* a-Ga-Zn-O (cation ratio Ga:Zn = 2:1), O atom (neighbours Ga at 1.87 Å (which has 4 O), Ga at 1.87 Å (4 O), Zn at 1.92 Å (4 O); 3.9 Å from the defect) at an O vacancy (charge 0; the missing O was bonded to 3 Ga; nearest metals Ga at 1.4 Å, Ga at 2.2 Å, Ga at 2.8 Å, Zn at 3.3 Å and Ga at 3.3 Å), 1 eV smearing, energy calibration from the experimental ZnO peak position: LAK with a full core hole on r2SCAN geometries (remark: not checked against measurements; a learned potential made the glass) peak absorption cross section at the oxygen K edge (1st peak out of 4) 1.18 Mb, O K-edge absorption cross section at the 2nd of 4 peaks 0.96 Mb, oxygen K-edge X-ray absorption cross section at peak 3 of 4 0.75 Mb, O K-edge absorption cross section at the 4th of 4 peaks 0.64 Mb
* amorphous phase of In-Ga-Zn-O with 1:1:2 cation stoichiometry, O atom (neighbours Ga at 1.79 Å (which has 4 O), Zn at 1.97 Å (4 O), In at 2.06 Å (5 O); 2.7 Å from the defect) at an O vacancy (charge +2; the missing O was bonded to 2 Ga and 1 Zn; nearest metals Zn at 2.6 Å, Ga at 2.9 Å, Ga at 3.0 Å, Zn at 3.1 Å and Zn at 3.2 Å), 1 eV smearing, energy calibration from the experimental ZnO peak position: r2SCAN with half a core hole (remark: not checked against measurements; a learned potential made the glass; includes a lasting rearrangement of the glass) peak absorption cross section at the oxygen K edge (1st peak out of 3) 1.16 Mb, O K-edge absorption cross section at the 2nd of 3 peaks 0.44 Mb, oxygen K-edge X-ray absorption cross section at peak 3 of 3 0.49 Mb
* a-InGaZnO4 (cooling rate 3 K/ps), O atom (neighbours Ga at 1.96 Å (which has 5 O), In at 2.16 Å (6 O), In at 2.21 Å (6 O), In at 2.26 Å (5 O)), defect-free, melt-quenched sample 6, broadened by 1 eV, energy scale aligned to the experimental peak of ZnO: r2SCAN with half a core hole (remark: not checked against measurements; a learned potential made the glass) peak absorption cross section at the oxygen K edge (1st peak out of 3) 1.32 Mb, O K-edge absorption cross section at the 2nd of 3 peaks 0.94 Mb, oxygen K-edge X-ray absorption cross section at peak 3 of 3 0.77 Mb
* a-Ga-Zn-O (cation ratio Ga:Zn = 1:1), O atom (neighbours Ga at 1.85 Å (which has 4 O), Ga at 2.00 Å (6 O), Zn at 2.04 Å (4 O), Zn at 2.18 Å (3 O); 2.87 Å from the defect) at an O vacancy (charge 0; the missing O was bonded to 1 Ga and 2 Zn; nearest metals Zn at 1.4 Å, Ga at 1.7 Å, Zn at 1.9 Å, Ga at 3.1 Å and Ga at 3.4 Å), 1 eV smearing, energy calibration from the experimental ZnO peak position: r2SCAN with half a core hole (remark: not checked against measurements; a learned potential made the glass) peak absorption cross section at the oxygen K edge (1st peak out of 2) 1.37 Mb, O K-edge absorption cross section at the 2nd of 2 peaks 1.10 Mb
* amorphous In-Ga-Zn oxide (In:Ga:Zn = 1:4:1), O atom (neighbours Ga at 1.83 Å (which has 4 O), Ga at 1.92 Å (5 O), Ga at 1.98 Å (5 O)), defect-free, quenched sample 1, 1 eV broadening, energy scale calibrated to ZnO's measured peak: r2SCAN with a full core hole (remark: not checked against measurements; a learned potential made the glass) peak absorption cross section at the oxygen K edge (1st peak out of 4) 0.96 Mb, O K-edge absorption cross section at the 2nd of 4 peaks 0.89 Mb, oxygen K-edge X-ray absorption cross section at peak 3 of 4 0.58 Mb, O K-edge absorption cross section at the 4th of 4 peaks 0.46 Mb
* a-In-Zn-O (cation ratio In:Zn = 5:1), O atom (neighbours In at 2.08 Å (which has 6 O), In at 2.22 Å (6 O), Zn at 2.25 Å (5 O), In at 2.27 Å (6 O)), defect-free, melt-quenched sample 2, broadened by 1 eV, energy scale aligned to the experimental peak of ZnO: r2SCAN with half a core hole (remark: not checked against measurements; a learned potential made the glass) peak absorption cross section at the oxygen K edge (1st peak out of 5) 0.98 Mb, O K-edge absorption cross section at the 2nd of 5 peaks 0.66 Mb, oxygen K-edge X-ray absorption cross section at peak 3 of 5 0.76 Mb, O K-edge absorption cross section at the 4th of 5 peaks 1.08 Mb, O K-edge absorption cross section at the 5th of 5 peaks 0.46 Mb
* amorphous phase of In-Ga-Zn-O with 2:3:1 cation stoichiometry, O atom (of a hydroxyl; neighbours Ga at 1.87 Å (which has 4 O), Ga at 2.26 Å (5 O), In at 2.32 Å (6 O); H at 0.993 Å; 0.99 Å from the defect) at interstitial H (charge +1; as a hydroxyl; nearest metals Zn at 2.3 Å, Zn at 2.4 Å, Ga at 2.4 Å, Ga at 2.5 Å and In at 3.0 Å), 1 eV smearing, energy calibration from the experimental ZnO peak position: LAK with a full core hole on r2SCAN geometries (remark: not checked against measurements; a learned potential made the glass) peak absorption cross section at the oxygen K edge (1st peak out of 2) 0.83 Mb, O K-edge absorption cross section at the 2nd of 2 peaks 1.26 Mb
* amorphous In-Ga-Zn oxide (In:Ga:Zn = 3:2:1), O atom (neighbours Ga at 1.83 Å (which has 4 O), In at 2.05 Å (5 O), In at 2.14 Å (6 O)), defect-free, quenched sample 1, 1 eV broadening, energy scale calibrated to ZnO's measured peak: r2SCAN with a full core hole (remark: not checked against measurements; a learned potential made the glass) peak absorption cross section at the oxygen K edge (1st peak out of 3) 0.83 Mb, O K-edge absorption cross section at the 2nd of 3 peaks 1.30 Mb, oxygen K-edge X-ray absorption cross section at peak 3 of 3 0.44 Mb
* amorphous phase of In-Ga-Zn-O with 1:2:1 cation stoichiometry, O atom (neighbours Ga at 1.83 Å (which has 5 O), Ga at 1.89 Å (5 O), In at 2.24 Å (6 O)), defect-free, melt-quenched sample 8, broadened by 1 eV, energy scale aligned to the experimental peak of ZnO: r2SCAN with a full core hole (remark: not checked against measurements; a learned potential made the glass) peak absorption cross section at the oxygen K edge (1st peak out of 2) 0.96 Mb, O K-edge absorption cross section at the 2nd of 2 peaks 1.08 Mb
* a-In-Zn-O (cation ratio In:Zn = 1:5), O atom (neighbours Zn at 1.97 Å (which has 5 O), Zn at 2.02 Å (4 O), Zn at 2.05 Å (4 O), Zn at 2.15 Å (5 O)), defect-free, melt-quenched sample 3, broadened by 1 eV, energy scale aligned to the experimental peak of ZnO: r2SCAN with half a core hole (remark: not checked against measurements; a learned potential made the glass) peak absorption cross section at the oxygen K edge (1st peak out of 4) 1.12 Mb, O K-edge absorption cross section at the 2nd of 4 peaks 0.83 Mb, oxygen K-edge X-ray absorption cross section at peak 3 of 4 0.62 Mb, O K-edge absorption cross section at the 4th of 4 peaks 0.66 Mb
* a-Ga-Zn-O (cation ratio Ga:Zn = 5:1), O atom (neighbours Ga at 1.93 Å (which has 4 O), Ga at 1.95 Å (5 O), Ga at 1.95 Å (3 O), Zn at 2.37 Å (6 O); 2.67 Å from the defect) at an O vacancy (charge 0; the missing O was bonded to 3 Ga; nearest metals Ga at 1.5 Å, Ga at 1.6 Å, Ga at 2.8 Å, Ga at 3.1 Å and Ga at 3.7 Å), 1 eV smearing, energy calibration from the experimental ZnO peak position: r2SCAN with half a core hole (remark: not checked against measurements; a learned potential made the glass) peak absorption cross section at the oxygen K edge (1st peak out of 3) 1.24 Mb, O K-edge absorption cross section at the 2nd of 3 peaks 1.06 Mb, oxygen K-edge X-ray absorption cross section at peak 3 of 3 1.15 Mb
* a-Ga-Zn-O (cation ratio Ga:Zn = 1:2), O atom (neighbours Ga at 1.84 Å (which has 4 O), Zn at 1.92 Å (4 O), Zn at 1.92 Å (4 O)), defect-free, melt-quenched sample 6, broadened by 1 eV, energy scale aligned to the experimental peak of ZnO: r2SCAN with a full core hole (remark: not checked against measurements; a learned potential made the glass) peak absorption cross section at the oxygen K edge (1st peak out of 2) 0.88 Mb, O K-edge absorption cross section at the 2nd of 2 peaks 0.90 Mb
* amorphous In2O3, O atom (neighbours In at 2.17 Å (which has 5 O), In at 2.18 Å (6 O), In at 2.25 Å (6 O), In at 2.31 Å (7 O)), defect-free, quenched sample 6, 1 eV broadening, energy scale calibrated to ZnO's measured peak: LAK with a full core hole on r2SCAN geometries (remark: not checked against measurements; a learned potential made the glass) peak absorption cross section at the oxygen K edge (1st peak out of 3) 1.21 Mb, O K-edge absorption cross section at the 2nd of 3 peaks 0.76 Mb, oxygen K-edge X-ray absorption cross section at peak 3 of 3 0.39 Mb
* amorphous phase of In-Ga-Zn-O with 1:3:6 cation stoichiometry, O atom (of a hydroxyl; neighbours Zn at 1.94 Å (which has 4 O), Zn at 1.99 Å (5 O), Zn at 2.07 Å (5 O); H at 0.991 Å; 0.99 Å from the defect) at interstitial H (charge +1; as a hydroxyl; nearest metals Zn at 2.3 Å, Zn at 2.4 Å, Zn at 2.5 Å, Ga at 2.8 Å and Zn at 2.8 Å), 1 eV smearing, energy calibration from the experimental ZnO peak position: r2SCAN with a full core hole (remark: not checked against measurements; a learned potential made the glass) peak absorption cross section at the oxygen K edge (1st peak out of 2) 1.39 Mb, O K-edge absorption cross section at the 2nd of 2 peaks 1.21 Mb
* a-In-Ga-O (cation ratio In:Ga = 1:2), O atom (neighbours Ga at 1.82 Å (which has 4 O), Ga at 1.84 Å (4 O); 3.78 Å from the defect) at an O vacancy (charge 0; the missing O was bonded to 2 In and 1 Ga; nearest metals In at 1.6 Å, Ga at 1.8 Å, In at 2.7 Å, Ga at 3.0 Å and Ga at 3.3 Å), 1 eV smearing, energy calibration from the experimental ZnO peak position: r2SCAN with half a core hole (remark: not checked against measurements; a learned potential made the glass) peak absorption cross section at the oxygen K edge (1st peak out of 2) 1.22 Mb, O K-edge absorption cross section at the 2nd of 2 peaks 0.45 Mb
* a-In-Zn-O (cation ratio In:Zn = 2:1), O atom (of a hydroxyl; neighbours Zn at 1.99 Å (which has 4 O), In at 2.30 Å (6 O), In at 2.46 Å (6 O); H at 0.983 Å; 0.98 Å from the defect) at interstitial H (charge +1; as a hydroxyl; nearest metals Zn at 2.4 Å, Zn at 2.6 Å, In at 2.7 Å, In at 2.9 Å and In at 2.9 Å), 1 eV smearing, energy calibration from the experimental ZnO peak position: r2SCAN with a full core hole (remark: not checked against measurements; a learned potential made the glass) peak absorption cross section at the oxygen K edge (1st peak out of 3) 1.00 Mb, O K-edge absorption cross section at the 2nd of 3 peaks 1.14 Mb, oxygen K-edge X-ray absorption cross section at peak 3 of 3 0.93 Mb
* amorphous In-Ga oxide (In:Ga = 2:1), O atom (neighbours Ga at 1.80 Å (which has 4 O), Ga at 1.81 Å (4 O); 1.99 Å from the defect) at an O vacancy (charge 0; the missing O was bonded to 2 In and 1 Ga; nearest metals In at 1.7 Å, In at 1.7 Å, Ga at 2.6 Å, Ga at 3.1 Å and Ga at 3.3 Å), 1 eV broadening, energy scale calibrated to ZnO's measured peak: LAK with a full core hole on r2SCAN geometries (remark: not checked against measurements; a learned potential made the glass; it may ionize in a larger cell) peak absorption cross section at the oxygen K edge (1st peak out of 2) 1.02 Mb, O K-edge absorption cross section at the 2nd of 2 peaks 0.46 Mb
* amorphous phase of In-Ga-Zn-O with 10:1:1 cation stoichiometry, O atom (neighbours Zn at 2.05 Å (which has 4 O), In at 2.21 Å (5 O), In at 2.22 Å (5 O), In at 2.27 Å (5 O); 1.64 Å from the defect) at an O vacancy (charge +2; the missing O was bonded to 2 In and 1 Zn; nearest metals Zn at 1.9 Å, In at 2.2 Å, In at 2.3 Å, In at 3.2 Å and In at 3.5 Å), 1 eV smearing, energy calibration from the experimental ZnO peak position: LAK with a full core hole on r2SCAN geometries (remark: not checked against measurements; a learned potential made the glass) peak absorption cross section at the oxygen K edge (1st peak out of 2) 1.16 Mb, O K-edge absorption cross section at the 2nd of 2 peaks 0.74 Mb
* a-In-Ga-O (cation ratio In:Ga = 1:1), O atom (neighbours Ga at 1.94 Å (which has 4 O), Ga at 1.97 Å (5 O), In at 2.04 Å (4 O)), defect-free, melt-quenched sample 7, broadened by 1 eV, energy scale aligned to the experimental peak of ZnO: r2SCAN with half a core hole (remark: not checked against measurements; a learned potential made the glass) peak absorption cross section at the oxygen K edge (1st peak out of 3) 0.54 Mb, O K-edge absorption cross section at the 2nd of 3 peaks 0.99 Mb, oxygen K-edge X-ray absorption cross section at peak 3 of 3 0.99 Mb
* amorphous In-Ga oxide (In:Ga = 1:5), O atom (neighbours Ga at 1.81 Å (which has 4 O), Ga at 1.96 Å (5 O), Ga at 1.98 Å (5 O)), defect-free, quenched sample 2, 1 eV broadening, energy scale calibrated to ZnO's measured peak: r2SCAN with a full core hole (remark: not checked against measurements; a learned potential made the glass) peak absorption cross section at the oxygen K edge (1st peak out of 4) 0.92 Mb, O K-edge absorption cross section at the 2nd of 4 peaks 0.85 Mb, oxygen K-edge X-ray absorption cross section at peak 3 of 4 0.96 Mb, O K-edge absorption cross section at the 4th of 4 peaks 0.48 Mb